Computed values

* orthorhombic Si4TiV (Amm2, no. 38): GGA-PBEsol longest Si–X distance (X = first-shell neighbor) 3.092 Å
* hexagonal Na2Pt (P63/mmc, no. 194), +0.5% biaxial strain in the (10-10) plane: GGA-PBE elastic strain energy 0.056 meV/atom, mean in-plane stress (negative in compression) 0.218 GPa
* monoclinic PtS4Zr (P2/m, no. 10): PET-MAD-S 1.6+D3(BJ) (machine-learned potential) mean atomic volume 20.8 Å^3/atom
* monoclinic AlGaO3 (Cm, no. 8), -0.75% biaxial strain in the (001) plane: GGA-PBEsol mean atomic volume 9.9 Å^3/atom
* rhombohedral Mn2NaO13Ti6 (R-3, no. 148): PBE+U magnetic moment 0.59 μB per atom
* rhombohedral C3Hf2W2 (R-3m, no. 166): GGA-PBE E_f -0.25 eV/atom
* tetragonal ordered AlAs0.2Sb0.8 (P4/mmm, no. 123): LDA calculated band gap 0.00 eV
* MgSiAs2O8 (Amm2): mBJ (remark: doubtful) mh* (harmonic average over directions) 3.663 m_e